Computed values

CsI2 (space group C2/m), -1% biaxial strain in the (100) plane
functional: TASK
theoretical lowest direct bandgap: 2.118 eV

GeClBr (space group C2/m), at p = 2 GPa
functional: DFT-LDA
theoretical lowest direct bandgap: 1.917 eV

chalcopyrite copper aluminium diselenide (space group I-42d), ε_[110] = +2.25%, uniaxial
functional: TASK
theoretical lowest direct bandgap: 2.181 eV
measured: unstrained CuAlSe2 (chalcopyrite, I-42d): band gap 2.7 eV (298 K)

BiCd2Ag3O6 (space group C2/m), -3% equibiaxial strain in (010), other strain components zero
functional: HSE
theoretical lowest direct bandgap: 1.029 eV
E_strain: 26.86 meV atom⁻¹
mean in-plane stress σ∥ (positive = tensile): -9.773 GPa

BaSr5O6 (space group C2/m)
functional: mBJ
theoretical lowest direct bandgap: 4.550 eV

Sn3Pt3ScLu2Li3 (space group Imm2), in the Li3Lu2ScPt3Ge3 lattice
functional: HSE
theoretical lowest direct bandgap: 1.375 eV

MgSnSe2 (space group P6_3mc)
functional: HISS+SOC
theoretical lowest direct bandgap: 2.199 eV

GaAlTe3 (space group Cc), under biaxial strain of -1% in the (100) plane
functional: HSE
theoretical lowest direct bandgap: 1.453 eV
E_strain: 1.171 meV atom⁻¹
mean in-plane stress σ∥ (positive = tensile): -0.597 GPa

barium diselenide (space group I4/mcm)
functional: HSE
theoretical lowest direct bandgap: 2.375 eV

ScHgOSe (space group C2/m)
functional: r²SCAN
theoretical lowest direct bandgap: 1.519 eV

GaBaSb (space group P3m1)
functional: HSE12s
theoretical lowest direct bandgap: 0.835 eV

CdSnGeZnO4 (space group Pm), +4.5% shear strain between [010] and [001]
functional: HSE
theoretical lowest direct bandgap: 2.127 eV
E_strain: 1.595 meV atom⁻¹
τ: 0.762 GPa